First-principles data

orthorhombic tungsten iridium boride W<sub>2</sub>IrB<sub>2</sub> (Immm, orthorhombic); r2SCAN meta-GGA; N(E<sub>F</sub>) including spin-orbit coupling 0.36 per eV per atom; spin-orbit-corrected cohesive energy E<sub>coh</sub> 7.09 eV per atom